Simulation summary

Task: estimate the CCSD(T) with measured sublimation enthalpies and rev-vdW-DF2's formation energy of the solid result for the reaction 4 Al(CH3)3(g) + 1/2 [ScI3]2(g) → Al3Sc(s) + AlI3(g) + 6 C2H6(g).
Answer: enthalpy of reaction at 298 K -2.66 eV

Q: What does r²SCAN+rVV10 on r²SCAN geometries give for a single interstitial Ir atom in a-Sc2O3 (charge: +1, configurational average over supercells) (remark: not checked against measurements; a learned potential made the glass; a saddle is unconfirmed; a lower path may be missing)?
A: The migration barrier over 10 Å from the lowest-energy site is 3.62 eV.